Calculated properties

When a free-standing (210) slab of antipolar orthorhombic (Pbca) HfO2 with 8 cation layers (indexing cell 10.0 Å × 5.2 Å × 5.0 Å, H2O uptake of 6 per 73 Å² per side) is calculated with r2SCAN+rVV10 (remark: not checked against measurements), the avg. bond length of surface O (CN = 3) is 2.09 Å, the average Bader charge of surface O_3c is -1.31 e, the ⟨dM–OH⟩ for 1-coordinate surface OH is 2.09 Å, the mean Bader charge of surface μ_1-OH is -0.68 e, the avg. M–OH bond length (surface OH, bound to 2 cations) is 2.16 Å and the average Bader charge per surface OH group with 2 cation neighbors is -0.69 e.